DFT results

We ran transition-state theory with Eckart tunneling on r²SCAN-D4//ωB97X-D3(BJ) on the gas-phase reaction Mo(CO)5 + Si(OH)2(OSiH3)2 → MoH(OSi(OH)(OSiH3)2)(CO)5 (second reactant: a molecular model of a geminal silanol; surface modeled: silica) (remark: not checked against measurements) and found that its log₁₀ of the rate coefficient in cm³ molecule⁻¹ s⁻¹ at 100 °C in the high-pressure limit is -24.3, its log₁₀ of the rate coefficient in cm³ molecule⁻¹ s⁻¹ at 200 °C in the high-pressure limit is -22.7, its log₁₀ of the rate coefficient in cm³ molecule⁻¹ s⁻¹ at 300 °C in the high-pressure limit is -21.6 and its log₁₀ of the rate coefficient in cm³ molecule⁻¹ s⁻¹ at 400 °C in the high-pressure limit is -20.7. We ran transition-state theory with Eckart tunneling on PW6B95-D3(BJ)//ωB97X-D3(BJ) on the gas-phase oxidative addition Mo(CH2CHCH2)Cp(CO) + SiH2Cl2 → MoH(CH2CHCH2)(SiHCl2)Cp(CO) (remark: the same calculation in ωB97M-V missed its lab check on rates; may be far slower at low pressure) and found that its log₁₀ of the rate coefficient in cm³ molecule⁻¹ s⁻¹ at 100 °C in the high-pressure limit is -15.6, its log₁₀ of the rate coefficient in cm³ molecule⁻¹ s⁻¹ at 200 °C in the high-pressure limit is -15.6, its log₁₀ of the rate coefficient in cm³ molecule⁻¹ s⁻¹ at 300 °C in the high-pressure limit is -15.6 and its log₁₀ of the rate coefficient in cm³ molecule⁻¹ s⁻¹ at 400 °C in the high-pressure limit is -15.5. We ran transition-state theory with Eckart tunneling on PW6B95-D3(BJ)//ωB97X-D3(BJ) on the gas-phase silylation Pt(MeCp)(CH3)3 + SiH4 → Pt(SiH3)(CH3)3 + MeCpH (MeCpH: 1-methylcyclopentadiene) (remark: not checked against measurements) and found that its log₁₀ of the rate coefficient in cm³ molecule⁻¹ s⁻¹ at 100 °C in the high-pressure limit is -33.7, its log₁₀ of the rate coefficient in cm³ molecule⁻¹ s⁻¹ at 200 °C in the high-pressure limit is -29.6, its log₁₀ of the rate coefficient in cm³ molecule⁻¹ s⁻¹ at 300 °C in the high-pressure limit is -26.8 and its log₁₀ of the rate coefficient in cm³ molecule⁻¹ s⁻¹ at 400 °C in the high-pressure limit is -24.8. When the abstraction AlH(CH₃)₂(g) + OH(g) → AlH(CH₂)(CH₃)(g) + H₂O(g) is calculated with transition-state theory with Eckart tunneling on PBE0-D3(BJ)//ωB97X-D3(BJ) (remark: in ωB97M-V at 300 °C it's limited by collisions, so only an upper bound; overstated, as the saddle lies below the reactants; the pair may be trapped as a complex), the log₁₀ of the rate coefficient in cm³ molecule⁻¹ s⁻¹ at 100 °C in the high-pressure limit is -9.2, the log₁₀ of the rate coefficient in cm³ molecule⁻¹ s⁻¹ at 200 °C in the high-pressure limit is -9.2, the log₁₀ of the rate coefficient in cm³ molecule⁻¹ s⁻¹ at 300 °C in the high-pressure limit is -9.1 and the log₁₀ of the rate coefficient in cm³ molecule⁻¹ s⁻¹ at 400 °C in the high-pressure limit is -9.1. When the bimolecular gas-phase exchange SiH₂I₂ + SiH₃N(CH₃)₂ → SiHI₂N(CH₃)₂ + SiH₄ is calculated with transition-state theory with Eckart tunneling on ωB97M-V//ωB97X-D3(BJ) (remark: not checked against measurements; part of the path wasn't followed, so the barrier may be higher), the log₁₀ of the rate coefficient in cm³ molecule⁻¹ s⁻¹ at 100 °C in the high-pressure limit is -26.6, the log₁₀ of the rate coefficient in cm³ molecule⁻¹ s⁻¹ at 200 °C in the high-pressure limit is -24.4, the log₁₀ of the rate coefficient in cm³ molecule⁻¹ s⁻¹ at 300 °C in the high-pressure limit is -22.9 and the log₁₀ of the rate coefficient in cm³ molecule⁻¹ s⁻¹ at 400 °C in the high-pressure limit is -21.9. We ran transition-state theory with Eckart tunneling on CCSD(T)//ωB97X-D3(BJ) on the bimolecular gas-phase exchange AlF₃ + SiH₂I₂ → AlF₂I + SiH₂FI (remark: not checked against measurements; overstated, as the saddle lies below the reactants; its basis overbinds saddles with such heavy atoms, so the barrier is probably too low) and found that its log₁₀ of the rate coefficient in cm³ molecule⁻¹ s⁻¹ at 100 °C in the high-pressure limit is -14.9, its log₁₀ of the rate coefficient in cm³ molecule⁻¹ s⁻¹ at 200 °C in the high-pressure limit is -14.8, its log₁₀ of the rate coefficient in cm³ molecule⁻¹ s⁻¹ at 300 °C in the high-pressure limit is -14.7 and its log₁₀ of the rate coefficient in cm³ molecule⁻¹ s⁻¹ at 400 °C in the high-pressure limit is -14.6. When the gas-phase reaction HfCpCl3 + SiH3OH → Hf(OSiH3)Cl3 + CpH (second reactant: a molecular model of a lone silanol, in its smallest model; surface modeled: silica) is calculated with transition-state theory with Eckart tunneling on PW6B95-D3(BJ)//ωB97X-D3(BJ) (remark: not checked against measurements), the log₁₀ of the rate coefficient in cm³ molecule⁻¹ s⁻¹ at 100 °C in the high-pressure limit is -25.2, the log₁₀ of the rate coefficient in cm³ molecule⁻¹ s⁻¹ at 200 °C in the high-pressure limit is -23.2, the log₁₀ of the rate coefficient in cm³ molecule⁻¹ s⁻¹ at 300 °C in the high-pressure limit is -21.8 and the log₁₀ of the rate coefficient in cm³ molecule⁻¹ s⁻¹ at 400 °C in the high-pressure limit is -20.8. When the gas-phase ligand exchange Ir(acac)(CO)2 + Si2H6 → IrH(CO)2 + CH3C(O)CHC(CH3)OSiH2SiH3 (acac: acetylacetonate) is calculated with transition-state theory with Eckart tunneling on ωB97M-V//ωB97X-D3(BJ) (remark: not checked against measurements), the log₁₀ of the rate coefficient in cm³ molecule⁻¹ s⁻¹ at 100 °C in the high-pressure limit is -28.1, the log₁₀ of the rate coefficient in cm³ molecule⁻¹ s⁻¹ at 200 °C in the high-pressure limit is -24.9, the log₁₀ of the rate coefficient in cm³ molecule⁻¹ s⁻¹ at 300 °C in the high-pressure limit is -23.1 and the log₁₀ of the rate coefficient in cm³ molecule⁻¹ s⁻¹ at 400 °C in the high-pressure limit is -21.8. When the gas-phase reaction Si(OCH3)3(CH2CH2CH3) + Si(O)(OSiH3)3 → Si(OCH3)3(CH2CH2CH2) + Si(OH)(OSiH3)3 (second reactant: a molecular model of a non-bridging oxygen, which is an Si-O radical; surface modeled: silica) is calculated with transition-state theory with Eckart tunneling on PBE0-D3(BJ)//ωB97X-D3(BJ) (remark: not checked against measurements; overstated, as the saddle lies below the reactants), the log₁₀ of the rate coefficient in cm³ molecule⁻¹ s⁻¹ at 100 °C in the high-pressure limit is -12.8, the log₁₀ of the rate coefficient in cm³ molecule⁻¹ s⁻¹ at 200 °C in the high-pressure limit is -13.8, the log₁₀ of the rate coefficient in cm³ molecule⁻¹ s⁻¹ at 300 °C in the high-pressure limit is -14.5 and the log₁₀ of the rate coefficient in cm³ molecule⁻¹ s⁻¹ at 400 °C in the high-pressure limit is -14.9. When the gas-phase reaction WF6 + Si(OCH3)(OSiH3)3 → W(CH3O)F5 + SiF(OSiH3)3 (second reactant: a molecular model of a methoxy group; surface modeled: silica) is calculated with transition-state theory with Eckart tunneling on PBE0-D3(BJ)//ωB97X-D3(BJ) (remark: not checked against measurements; part of the path wasn't followed, so the barrier may be higher), the log₁₀ of the rate coefficient in cm³ molecule⁻¹ s⁻¹ at 100 °C in the high-pressure limit is -25.6, the log₁₀ of the rate coefficient in cm³ molecule⁻¹ s⁻¹ at 200 °C in the high-pressure limit is -23.7, the log₁₀ of the rate coefficient in cm³ molecule⁻¹ s⁻¹ at 300 °C in the high-pressure limit is -22.5 and the log₁₀ of the rate coefficient in cm³ molecule⁻¹ s⁻¹ at 400 °C in the high-pressure limit is -21.6. When the gas-phase reaction SiCl(CH3)3 + Si(OH)(OSiH3)3 → Si(OH)(CH3)3 + SiCl(OSiH3)3 (second reactant: a molecular model of a lone silanol; surface modeled: silica) is calculated with transition-state theory with Eckart tunneling on r²SCAN-D4//ωB97X-D3(BJ) (remark: not checked against measurements; a lower saddle may exist), the log₁₀ of the rate coefficient in cm³ molecule⁻¹ s⁻¹ at 100 °C in the high-pressure limit is -31.6, the log₁₀ of the rate coefficient in cm³ molecule⁻¹ s⁻¹ at 200 °C in the high-pressure limit is -28.5, the log₁₀ of the rate coefficient in cm³ molecule⁻¹ s⁻¹ at 300 °C in the high-pressure limit is -26.5 and the log₁₀ of the rate coefficient in cm³ molecule⁻¹ s⁻¹ at 400 °C in the high-pressure limit is -25.1. We ran transition-state theory with Eckart tunneling on ωB97M-V//ωB97X-D3(BJ) on the gas-phase conversion of Ir(CH₂CHCH₂)(CO)₃ to Ir(NH₂NH)(CO)₃ via protonolysis by N₂H₄ with release of CH₃CHCH₂ (remark: this method missed its lab check on rates) and found that its log₁₀ of the rate coefficient in cm³ molecule⁻¹ s⁻¹ at 100 °C in the high-pressure limit is -24.8, its log₁₀ of the rate coefficient in cm³ molecule⁻¹ s⁻¹ at 200 °C in the high-pressure limit is -22.8, its log₁₀ of the rate coefficient in cm³ molecule⁻¹ s⁻¹ at 300 °C in the high-pressure limit is -21.3 and its log₁₀ of the rate coefficient in cm³ molecule⁻¹ s⁻¹ at 400 °C in the high-pressure limit is -20.3. We ran transition-state theory with Eckart tunneling on CCSD(T)//ωB97X-D3(BJ) on the gas-phase conversion of Al(CH₃)₂Cl to Al(CH₃O)(CH₃)Cl via protonolysis by CH₃OH with release of CH₄ (remark: the same calculation in ωB97M-V missed its lab check on rates; overstated, as the saddle lies below the reactants) and found that its log₁₀ of the rate coefficient in cm³ molecule⁻¹ s⁻¹ at 100 °C in the high-pressure limit is -12.3, its log₁₀ of the rate coefficient in cm³ molecule⁻¹ s⁻¹ at 200 °C in the high-pressure limit is -12.7, its log₁₀ of the rate coefficient in cm³ molecule⁻¹ s⁻¹ at 300 °C in the high-pressure limit is -12.9 and its log₁₀ of the rate coefficient in cm³ molecule⁻¹ s⁻¹ at 400 °C in the high-pressure limit is -13.1. When the gas-phase conversion of Pt(CH₂CHCH₂)₂ to Pt(CH₂CHCH₂)(CH₃O) via protonolysis by CH₃OH with release of CH₃CHCH₂ is calculated with transition-state theory with Eckart tunneling on r²SCAN-D4//ωB97X-D3(BJ) (remark: the same calculation in ωB97M-V missed its lab check on rates), the log₁₀ of the rate coefficient in cm³ molecule⁻¹ s⁻¹ at 100 °C in the high-pressure limit is -19.9, the log₁₀ of the rate coefficient in cm³ molecule⁻¹ s⁻¹ at 200 °C in the high-pressure limit is -18.6, the log₁₀ of the rate coefficient in cm³ molecule⁻¹ s⁻¹ at 300 °C in the high-pressure limit is -17.8 and the log₁₀ of the rate coefficient in cm³ molecule⁻¹ s⁻¹ at 400 °C in the high-pressure limit is -17.2. We ran transition-state theory with Eckart tunneling on PW6B95-D3(BJ)//ωB97X-D3(BJ) on the gas-phase abstraction Ir(acac)(CO)2 + CH3 → Ir(CH3C(O)CHC(CH2)O)(CO)2 + CH4 (acac: acetylacetonate) (remark: not checked against measurements) and found that its log₁₀ of the rate coefficient in cm³ molecule⁻¹ s⁻¹ at 100 °C in the high-pressure limit is -16.2, its log₁₀ of the rate coefficient in cm³ molecule⁻¹ s⁻¹ at 200 °C in the high-pressure limit is -15.6, its log₁₀ of the rate coefficient in cm³ molecule⁻¹ s⁻¹ at 300 °C in the high-pressure limit is -15.2 and its log₁₀ of the rate coefficient in cm³ molecule⁻¹ s⁻¹ at 400 °C in the high-pressure limit is -14.8. We ran transition-state theory with Eckart tunneling on r²SCAN-D4//ωB97X-D3(BJ) on the gas-phase reaction Mo(N(CH3)2)4 + SiH3NHSiH3 → Mo(N(SiH3)2)(N(CH3)2)3 + HN(CH3)2 (second reactant: a molecular model of an imide bridge; surface modeled: silicon nitride) (remark: not checked against measurements) and found that its log₁₀ of the rate coefficient in cm³ molecule⁻¹ s⁻¹ at 100 °C in the high-pressure limit is -21.6, its log₁₀ of the rate coefficient in cm³ molecule⁻¹ s⁻¹ at 200 °C in the high-pressure limit is -20.5, its log₁₀ of the rate coefficient in cm³ molecule⁻¹ s⁻¹ at 300 °C in the high-pressure limit is -19.6 and its log₁₀ of the rate coefficient in cm³ molecule⁻¹ s⁻¹ at 400 °C in the high-pressure limit is -19.0. When the gas-phase metathesis AlH(CH₃)₂ + SiH₃N(CH₃)₂ → AlH(N(CH₃)₂)(CH₃) + SiH₃CH₃ is calculated with transition-state theory with Eckart tunneling on r²SCAN-D4//ωB97X-D3(BJ) (remark: not checked against measurements; overstated, as the saddle lies below the reactants), the log₁₀ of the rate coefficient in cm³ molecule⁻¹ s⁻¹ at 100 °C in the high-pressure limit is -17.3, the log₁₀ of the rate coefficient in cm³ molecule⁻¹ s⁻¹ at 200 °C in the high-pressure limit is -17.1, the log₁₀ of the rate coefficient in cm³ molecule⁻¹ s⁻¹ at 300 °C in the high-pressure limit is -16.9 and the log₁₀ of the rate coefficient in cm³ molecule⁻¹ s⁻¹ at 400 °C in the high-pressure limit is -16.8. When the gas-phase oxidative addition Ru(dmbd)(CO)2 + CH3OH → RuH(CH3O)(dmbd)(CO)2 (dmbd: 2,3-dimethylbutadiene) is calculated with transition-state theory with Eckart tunneling on PBE0-D3(BJ)//ωB97X-D3(BJ) (remark: the same calculation in ωB97M-V missed its lab check on rates; part of the path wasn't followed, so the barrier may be higher; may be far slower at low pressure), the log₁₀ of the rate coefficient in cm³ molecule⁻¹ s⁻¹ at 100 °C in the high-pressure limit is -27.2, the log₁₀ of the rate coefficient in cm³ molecule⁻¹ s⁻¹ at 200 °C in the high-pressure limit is -24.7, the log₁₀ of the rate coefficient in cm³ molecule⁻¹ s⁻¹ at 300 °C in the high-pressure limit is -23.0 and the log₁₀ of the rate coefficient in cm³ molecule⁻¹ s⁻¹ at 400 °C in the high-pressure limit is -21.7. When the gas-phase abstraction Nb((CH3)3CN)(N(CH3)2)3 + H → Nb(CH3C(CH2)(CH3)N)(N(CH3)2)3 + H2 is calculated with transition-state theory with Eckart tunneling on r²SCAN-D4//ωB97X-D3(BJ) (remark: not checked against measurements), the log₁₀ of the rate coefficient in cm³ molecule⁻¹ s⁻¹ at 100 °C in the high-pressure limit is -11.5, the log₁₀ of the rate coefficient in cm³ molecule⁻¹ s⁻¹ at 200 °C in the high-pressure limit is -11.3, the log₁₀ of the rate coefficient in cm³ molecule⁻¹ s⁻¹ at 300 °C in the high-pressure limit is -11.1 and the log₁₀ of the rate coefficient in cm³ molecule⁻¹ s⁻¹ at 400 °C in the high-pressure limit is -10.9. We ran transition-state theory with Eckart tunneling on PW6B95-D3(BJ)//ωB97X-D3(BJ) on the gas-phase ligand exchange WCl5 + SiH3N(CH3)2 → W(N(CH3)2)Cl4 + SiH3Cl (remark: not checked against measurements; overstated, as the saddle lies below the reactants; strong spin-orbit coupling is left out) and found that its log₁₀ of the rate coefficient in cm³ molecule⁻¹ s⁻¹ at 100 °C in the high-pressure limit is -15.9, its log₁₀ of the rate coefficient in cm³ molecule⁻¹ s⁻¹ at 200 °C in the high-pressure limit is -16.0, its log₁₀ of the rate coefficient in cm³ molecule⁻¹ s⁻¹ at 300 °C in the high-pressure limit is -16.0 and its log₁₀ of the rate coefficient in cm³ molecule⁻¹ s⁻¹ at 400 °C in the high-pressure limit is -16.0. When the gas-phase abstraction MoH2Cp2 + OH → MoHCp2 + H2O is calculated with transition-state theory with Eckart tunneling on PW6B95-D3(BJ)//ωB97X-D3(BJ) (remark: not checked against measurements; overstated, as the saddle lies below the reactants), the log₁₀ of the rate coefficient in cm³ molecule⁻¹ s⁻¹ at 100 °C in the high-pressure limit is -9.4, the log₁₀ of the rate coefficient in cm³ molecule⁻¹ s⁻¹ at 200 °C in the high-pressure limit is -9.7, the log₁₀ of the rate coefficient in cm³ molecule⁻¹ s⁻¹ at 300 °C in the high-pressure limit is -10.1 and the log₁₀ of the rate coefficient in cm³ molecule⁻¹ s⁻¹ at 400 °C in the high-pressure limit is -10.4. We ran transition-state theory with Eckart tunneling on PW6B95-D3(BJ)//ωB97X-D3(BJ) on the gas-phase abstraction Ru(EtCp)(dmpd) + CH3 → Ru(cyclo[C(CHCH3)CHCHCHCH])(dmpd) + CH4 (dmpd: 2,4-dimethylpentadienyl) (remark: not checked against measurements) and found that its log₁₀ of the rate coefficient in cm³ molecule⁻¹ s⁻¹ at 100 °C in the high-pressure limit is -16.8, its log₁₀ of the rate coefficient in cm³ molecule⁻¹ s⁻¹ at 200 °C in the high-pressure limit is -16.2, its log₁₀ of the rate coefficient in cm³ molecule⁻¹ s⁻¹ at 300 °C in the high-pressure limit is -15.7 and its log₁₀ of the rate coefficient in cm³ molecule⁻¹ s⁻¹ at 400 °C in the high-pressure limit is -15.3. When the gas-phase conversion of Co(CH₂CHCH₂)(CO)₃ to CoCl(CO)₃ via protonolysis by HCl with release of CH₃CHCH₂ is calculated with transition-state theory with Eckart tunneling on ωB97M-V//ωB97X-D3(BJ) (remark: this method missed its lab check on rates; needs a change of spin, so may be far slower), the log10 of the high-pressure-limit rate constant (cm³ molecule⁻¹ s⁻¹) for the triplet pathway at 100 °C is -21.0, the log10 of the high-pressure-limit rate constant (cm³ molecule⁻¹ s⁻¹) for the triplet pathway at 200 °C is -18.9, the log10 of the high-pressure-limit rate constant (cm³ molecule⁻¹ s⁻¹) for the triplet pathway at 300 °C is -17.5 and the log10 of the high-pressure-limit rate constant (cm³ molecule⁻¹ s⁻¹) for the triplet pathway at 400 °C is -16.5. We ran transition-state theory with Eckart tunneling on PW6B95-D3(BJ)//ωB97X-D3(BJ) on the gas-phase protolysis MoCp(CO)2(NO) + HCOOH → Mo(HCOO)(CO)2(NO) + CpH (remark: the same calculation in ωB97M-V missed its lab check on rates) and found that its log₁₀ of the rate coefficient in cm³ molecule⁻¹ s⁻¹ at 100 °C in the high-pressure limit is -33.0, its log₁₀ of the rate coefficient in cm³ molecule⁻¹ s⁻¹ at 200 °C in the high-pressure limit is -29.2, its log₁₀ of the rate coefficient in cm³ molecule⁻¹ s⁻¹ at 300 °C in the high-pressure limit is -26.8 and its log₁₀ of the rate coefficient in cm³ molecule⁻¹ s⁻¹ at 400 °C in the high-pressure limit is -25.0. When the gas-phase abstraction Ir(acac)(cod) + H → Ir(cyclo[CH2CH2CHCHCH2CHCHCH])(acac) + H2 (acac: acetylacetonate, cod: 1,5-cyclooctadiene) is calculated with transition-state theory with Eckart tunneling on ωB97M-V//ωB97X-D3(BJ) (remark: not checked against measurements), the log₁₀ of the rate coefficient in cm³ molecule⁻¹ s⁻¹ at 100 °C in the high-pressure limit is -13.0, the log₁₀ of the rate coefficient in cm³ molecule⁻¹ s⁻¹ at 200 °C in the high-pressure limit is -12.5, the log₁₀ of the rate coefficient in cm³ molecule⁻¹ s⁻¹ at 300 °C in the high-pressure limit is -12.2 and the log₁₀ of the rate coefficient in cm³ molecule⁻¹ s⁻¹ at 400 °C in the high-pressure limit is -11.9. We ran transition-state theory with Eckart tunneling on PW6B95-D3(BJ)//ωB97X-D3(BJ) on the gas-phase conversion of SiHCl₃ to SiCl₄ via protonolysis by HCl with release of H₂ (remark: the same calculation in ωB97M-V missed its lab check on rates) and found that its log₁₀ of the rate coefficient in cm³ molecule⁻¹ s⁻¹ at 100 °C in the high-pressure limit is -36.9, its log₁₀ of the rate coefficient in cm³ molecule⁻¹ s⁻¹ at 200 °C in the high-pressure limit is -31.8, its log₁₀ of the rate coefficient in cm³ molecule⁻¹ s⁻¹ at 300 °C in the high-pressure limit is -28.5 and its log₁₀ of the rate coefficient in cm³ molecule⁻¹ s⁻¹ at 400 °C in the high-pressure limit is -26.1. We ran transition-state theory with Eckart tunneling on CCSD(T)//ωB97X-D3(BJ) on the gas-phase conversion of Al(CH₃)₂Cl to Al(CH₃)Cl₂ via protonolysis by HCl with release of CH₄ (remark: the same calculation in ωB97M-V missed its lab check on rates) and found that its log₁₀ of the rate coefficient in cm³ molecule⁻¹ s⁻¹ at 100 °C in the high-pressure limit is -15.3, its log₁₀ of the rate coefficient in cm³ molecule⁻¹ s⁻¹ at 200 °C in the high-pressure limit is -14.9, its log₁₀ of the rate coefficient in cm³ molecule⁻¹ s⁻¹ at 300 °C in the high-pressure limit is -14.5 and its log₁₀ of the rate coefficient in cm³ molecule⁻¹ s⁻¹ at 400 °C in the high-pressure limit is -14.2. We ran transition-state theory with Eckart tunneling on PW6B95-D3(BJ)//ωB97X-D3(BJ) on the gas-phase silylation HfCl4 + SiH4 → Hf(SiH3)Cl3 + HCl (remark: not checked against measurements) and found that its log₁₀ of the rate coefficient in cm³ molecule⁻¹ s⁻¹ at 100 °C in the high-pressure limit is -40.2, its log₁₀ of the rate coefficient in cm³ molecule⁻¹ s⁻¹ at 200 °C in the high-pressure limit is -34.3, its log₁₀ of the rate coefficient in cm³ molecule⁻¹ s⁻¹ at 300 °C in the high-pressure limit is -30.3 and its log₁₀ of the rate coefficient in cm³ molecule⁻¹ s⁻¹ at 400 °C in the high-pressure limit is -27.5. When the abstraction TaBr₅(g) + CH₃(g) → TaBr₄(g) + CH₃Br(g) is calculated with transition-state theory with Eckart tunneling on PW6B95-D3(BJ)//ωB97X-D3(BJ) (remark: not checked against measurements; strong spin-orbit coupling is left out), the log₁₀ of the rate coefficient in cm³ molecule⁻¹ s⁻¹ at 100 °C in the high-pressure limit is -14.6, the log₁₀ of the rate coefficient in cm³ molecule⁻¹ s⁻¹ at 200 °C in the high-pressure limit is -14.1, the log₁₀ of the rate coefficient in cm³ molecule⁻¹ s⁻¹ at 300 °C in the high-pressure limit is -13.8 and the log₁₀ of the rate coefficient in cm³ molecule⁻¹ s⁻¹ at 400 °C in the high-pressure limit is -13.6. We ran transition-state theory with Eckart tunneling on PBE0-D3(BJ)//ωB97X-D3(BJ) on the gas-phase oxidative-addition pathway from CuI + HCl to CuHClI (remark: the same calculation in ωB97M-V missed its lab check on rates; needs a change of spin, so may be far slower; may be far slower at low pressure; a path in another spin may be far faster) and found that its log10 of the high-pressure-limit rate constant (cm³ molecule⁻¹ s⁻¹) for the triplet pathway at 100 °C is -41.6, its log10 of the high-pressure-limit rate constant (cm³ molecule⁻¹ s⁻¹) for the triplet pathway at 200 °C is -35.2, its log10 of the high-pressure-limit rate constant (cm³ molecule⁻¹ s⁻¹) for the triplet pathway at 300 °C is -30.9 and its log10 of the high-pressure-limit rate constant (cm³ molecule⁻¹ s⁻¹) for the triplet pathway at 400 °C is -27.9. We ran transition-state theory with Eckart tunneling on PBE0-D3(BJ)//ωB97X-D3(BJ) on the gas-phase ligand exchange Cu(acac)2 + SiH2Cl2 → CuH(acac) + SiHCl2OC(CH3)(CHC(CH3)(O)) (acac: acetylacetonate) (remark: not checked against measurements) and found that its log₁₀ of the rate coefficient in cm³ molecule⁻¹ s⁻¹ at 100 °C in the high-pressure limit is -22.2, its log₁₀ of the rate coefficient in cm³ molecule⁻¹ s⁻¹ at 200 °C in the high-pressure limit is -20.8, its log₁₀ of the rate coefficient in cm³ molecule⁻¹ s⁻¹ at 300 °C in the high-pressure limit is -19.9 and its log₁₀ of the rate coefficient in cm³ molecule⁻¹ s⁻¹ at 400 °C in the high-pressure limit is -19.3. We ran transition-state theory with Eckart tunneling on PBE0-D3(BJ)//ωB97X-D3(BJ) on the bimolecular gas-phase exchange SiCl₄ + Si₂H₆ → SiHCl₃ + SiH₃SiH₂Cl (remark: not checked against measurements) and found that its log₁₀ of the rate coefficient in cm³ molecule⁻¹ s⁻¹ at 100 °C in the high-pressure limit is -37.0, its log₁₀ of the rate coefficient in cm³ molecule⁻¹ s⁻¹ at 200 °C in the high-pressure limit is -32.1, its log₁₀ of the rate coefficient in cm³ molecule⁻¹ s⁻¹ at 300 °C in the high-pressure limit is -28.9 and its log₁₀ of the rate coefficient in cm³ molecule⁻¹ s⁻¹ at 400 °C in the high-pressure limit is -26.7.